When an isolated neutral Ag–Pt atom pair (minimum-energy electronic state among those found) is calculated with scalar-relativistic r²SCAN, the E(next) − E(lowest) for the electron configurations found at R = 0.4 Å is 0.59 eV, the E(next) − E(lowest) for the electron configurations found at R = 0.45 Å is 0.28 eV, the E(next) − E(lowest) for the electron configurations found at R = 0.5 Å is 0.99 eV, the E(next) − E(lowest) for the electron configurations found at R = 0.8 Å is 0.70 eV, the E(next) − E(lowest) for the electron configurations found at R = 0.9 Å is 0.11 eV and the E(next) − E(lowest) for the electron configurations found at R = 1 Å is 0.33 eV.
We ran ωB97X-D3(BJ) on the product complex of the gas-phase ligand exchange Ru(Me-amd)2(CO)2 + SiH2Cl2 → Ru(Me-amd)Cl(CO)2 + SiH2ClN(C(CH3)(NCH3))(CH3) (singlet; Me-amd: N,N'-dimethylacetamidinate) and found that its S_rel (298 K, 1 bar, separated reactants as zero) is -212.7 J/(mol K) and its Hirshfeld charge of the first reactant fragment is 0.30 e.
When the aqueous half-reaction [Ce(HO2)3(H2O)4]⁺ + e⁻ ⇌ [Ce(HO2)3(H2O)3] + H2O (ligand, in any protonation state: peroxide) is calculated with ωB97M-V/SMD//B3LYP-D4 with no outer waters and a literature proton hydration energy (remark: this method missed its lab check; the method's mean absolute error on like measurements is 0.49 V), the E° vs SHE is 0.65 V.
We ran RPBE//r²SCAN+rVV10 on the reaction Al* + 3 F* + H2(g) → Al vacancy + AlHF2(g) + HF(g) at a top Al atom (originally bonded to 5 F) on amorphous AlF3 (a-AlF3) (in-plane supercell area: 1.39 nm2) (remark: r2SCAN+rVV10 missed its lab check on which materials etch; one site of one small amorphous model) and found that its energy of the overall reaction per atom removed is 3.86 eV.
We ran RPBE-D3//r²SCAN+rVV10 on Co(CO)3(NO) adsorbed on amorphous SiO2 with 4.1 OH per nm² (coverage 0.69 per nm², intact) (remark: the same calculation in r2SCAN+rVV10 missed its lab check; one small patch, and a learned potential made the glass; the surface is metastable, as it has a lower form) and found that its adsorption energy E_ads (negative = exothermic) is -0.56 eV.
When the band of the bend of OH bonded to three Zn (the higher in wavenumber of 2 such; one mode per cell) at the reacting site after the step O-H* + SiMe3(NMe2) → O-SiMe3* + HNMe2 on hydroxylated w-ZnO(0001) with a bridging OH density of 5.6 nm⁻² (slab model with a cell area of 1.1 nm²) is calculated with DFT (PBEsol) (remark: not checked against measurements; the slab has an unscreened polarization field; the product may have lower forms), the integrated IR absorption intensity per cell, polarised along the surface normal is 0.1 km/mol.
We ran r²SCAN+rVV10 on one Ne atom on free-standing graphene with a ten-atom hole (two fused rings) whose 8 rim atoms each carry one H (at the transition state for passing through) and found that its sheet distortion energy ΔE_dist is 0.04 eV and its total spin moment M_s is 0.00 Bohr magnetons.
When gaseous Hf(OMe)4(PH3) (name: tetramethoxo(phosphine)hafnium) is calculated with binary-encounter-Bethe (BEB) theory on Hartree-Fock orbitals with an ωB97M-V threshold (remark: not checked against measurements; Hartree-Fock's electronic state may differ from DFT's), the total ionisation cross section σ_ion for 70 eV electrons is 25.3 Å², the total ionisation cross section σ_ion for 100 eV electrons is 25.2 Å², the total ionisation cross section σ_ion for 200 eV electrons is 20.6 Å², the total ionisation cross section σ_ion for 500 eV electrons is 12.4 Å² and the total ionisation cross section σ_ion for 1000 eV electrons is 7.56 Å².